First-principles data

gas-phase oxidative addition Ru(C2H5)Cp(CO) + SiH2Cl2 → RuH(SiHCl2)(C2H5)Cp(CO) by PBE0-D3(BJ)//ωB97X-D3(BJ) (remark: the same calculation in ωB97M-V missed its lab check on transition metals' reaction enthalpies; the bond is only partly broken in the product) → enthalpy change of the reaction at 298 K -123.8 kJ mol⁻¹
gas-phase dissociative ionization e⁻ + SiEt(NMe2)2 → SiEt(NMe2) + NMe2⁺ + 2 e⁻ by PBE0-D3(BJ)//ωB97X-D3(BJ) (remark: not checked against measurements; a ground state's spin is unsure; the ion is taken intact, though it has a lower isomer) → 0 K thermochemical threshold energy 10.98 eV